DFT results

NiIrSi2 [Pmm2]
functional: rSCAN
formation energy: -0.48 eV/atom

InAg2Lu [Fm-3m]
functional: DFT-PBE
formation energy: -0.37 eV/atom

Zn2CdMg3O6 [Cm]
functional: DFT-PBEsol
formation energy: -2.01 eV/atom

SnSiO4 [Pmma]
functional: DFT-r2SCAN
formation energy: -2.14 eV/atom

HgSiNAs [P3m1]
functional: DFT-PBE
formation energy: 0.22 eV/atom

TiZrHf2O8 [P-4m2]
functional: DFT-PBE
formation energy: -3.31 eV/atom

MoVTaO8 [Cm]
functional: WC
remark: doubtful: it includes the strain energy of another functional's geometry
formation energy: -2.39 eV/atom

Ti6CrC4Si [P-6m2]
functional: DFT-PBE
formation energy: -0.69 eV/atom